{"compound": "AlIn4PAs4", "space_group": "Imm2", "system": "under uniaxial strain of +2% in the [100] direction", "method": "SOGGA11", "mean atomic volume [Å^3/atom]": 27}
{"compound": "AuBaO2", "space_group": "C2/m", "method": "HSE06", "mean atomic volume [Å^3/atom]": 18}